First-principles data

lead neptunium oxide (Pb2NpO5) (space group Immm, #71) / DFT (r2SCAN) / magnetic moment per atom: 0.00 μB per atom
TlFr2AsCl6 (space group Fm-3m, #225) / r2SCAN+rVV10 / convex hull distance ΔE_hull: 20 meV atom⁻¹ / crystal density: 4.79 g/cm^3 / formation energy with SOC: -1.537 eV per atom